Within DFT-HSE06, HfFe2Pd9 in P-3m1, no. 164 (remark: not the ground state) is found to have a theoretical energy gap of 0.00 eV.
Within DFT-PBEsol, MoRh2Cu in I4/mmm, no. 139 (remark: doubtful: it relaxed to a cell whose proportions differ from the given one's by over 8%) is found to have a volume of 13.4 Å3/atom.